Computed values

dhcp aluminum in P6₃/mmc, no. 194, lead on a lattice site (Pb_Al) (site 1 of 2), +2% (0001) epitaxial strain, dopant fraction 1/36 by PBE+D3(BJ) => density of electronic states g(E) within roughly 0.4 eV on either side of the Fermi level 0.414 states/eV per atom
VTiCN in R3m, O substituting for N, 14.3% O by PBE => density of electronic states g(E) within roughly 0.4 eV on either side of the Fermi level 0.438 states/eV per atom
orthorhombic ordered Zr₀.₅Ti₀.₅Si in Pmn2₁, no. 31, germanium atom occupying a silicon lattice site (Ge_Si) (next to 2 Si, 4 Ti and 3 Zr), 25% Ge-doped by PBE => density of electronic states g(E) within roughly 0.4 eV on either side of the Fermi level 0.369 states/eV per atom
tetragonal potassium palladium hydride K₂PdH₄ in I4/mmm, no. 139, neutral potassium-site vacancy (V_K), periodic cell with 35 atoms by PBEsol => density of electronic states g(E) within roughly 0.4 eV on either side of the Fermi level 0.171 states/eV per atom